DFT results

r²SCAN gives NiSi₂ [Fm3̄m, no. 225] (remark: not checked against measurements) an area-normalised bulk conductance in the ballistic limit ([011] direction, 300 K) of 0.551 ×10¹⁵ S/m². RPBE on rescaled r²SCAN geometries gives ScAl₃ [Pm3̄m, no. 221] (remark: not checked against measurements) an area-normalised bulk conductance in the ballistic limit ([110] direction, 300 K) of 0.562 ×10¹⁵ S/m². PBEsol + non-self-consistent spin-orbit coupling on rescaled r²SCAN geometries gives MoP [P6̄m2, no. 187] (remark: not checked against measurements) an area-normalised bulk conductance in the ballistic limit ([112̄0] direction, 300 K) of 0.627 ×10¹⁵ S/m². r²SCAN predicts that NbSi2 [P6222] (remark: not checked against measurements) has an area-normalised bulk conductance in the ballistic limit ([0001] direction, 300 K) of 0.338 ×10¹⁵ S/m². r²SCAN on rescaled PBEsol geometries predicts that Pt [Fm3̄m, no. 225] (remark: not checked against measurements) has an area-normalised bulk conductance in the ballistic limit ([111] direction, 300 K) of 2.00 ×10¹⁵ S/m². r²SCAN predicts that Al₂Cu [I4/mcm, no. 140] (remark: not checked against measurements) has an area-normalised bulk conductance in the ballistic limit ([11̄1̄] direction, 300 K) of 0.955 ×10¹⁵ S/m². RPBE on rescaled r²SCAN geometries predicts that IrSi [Pnma] (remark: not checked against measurements) has an area-normalised bulk conductance in the ballistic limit ([010] direction, 300 K) of 0.676 ×10¹⁵ S/m². RPBE on rescaled r²SCAN geometries predicts that Mo [Im-3m] (remark: not checked against measurements) has an area-normalised bulk conductance in the ballistic limit ([001] direction, 300 K) of 1.25 ×10¹⁵ S/m².